Calculated properties

Crystal, Case, Theory, Remark, (0/-1) charge transition level above the VBM of In0.5Ga0.5As [eV], (0/-2) charge transition level above the VBM of In0.5Ga0.5As [eV], (-1/-2) charge transition level above the VBM of In0.5Ga0.5As [eV]
As_Ga defect near the Al2O3/In0.5Ga0.5As(001) interface with cation termination, "interface 1 (cation-terminated upper (001) face of In0.5Ga0.5As under Al2O3), 0.6 Å into In0.5Ga0.5As", HSE, one site in one model; one charge is only metastable; this method missed its lab check, 1.64, 1.63, 1.62